DFT results

BaMgNi4P4 (P4/mmm) was studied in r2SCAN, where its net spin moment equals 0.00 μ_B/atom.

Within rev-vdW-DF2, AgSn5Sb3P (R3m) is found to have a net spin moment of 0.00 μ_B/atom.

Within r2SCAN, LaLiSb2 (P2_1/m) is found to have a net spin moment of 0.00 μ_B/atom.

IBr2Cl (P21/m) was studied in r2SCAN+rVV10, where its net spin moment equals 0.00 μ_B/atom.

Within LDA, SrZnOTe (R3m) is found to have a net spin moment of 0.00 μ_B/atom.

BeCuP (F-43m) was studied in LAK, where its net spin moment equals 0.00 μ_B/atom.

Within PBE, ordered PtHg0.5Zn0.5 (P4/mmm) is found to have a net spin moment of 0.00 μ_B/atom.

Within PBEsol, ZnAuY (Pnma) is found to have a net spin moment of 0.00 μ_B/atom.

Pd2TlS3 (Pmm2) was studied in r2SCAN, where its net spin moment equals 0.00 μ_B/atom.

Within r2SCAN, Ir7Ru2C (P-6m2) is found to have a net spin moment of 0.00 μ_B/atom.

In3MgCa2 (P3m1) was studied in PBEsol, where its net spin moment equals 0.00 μ_B/atom.

Within r2SCAN+rVV10, Sr3PtZn2Ge3 (P-6m2) (remark: the magnetic order is undecided) is found to have a net spin moment of 0.00 μ_B/atom.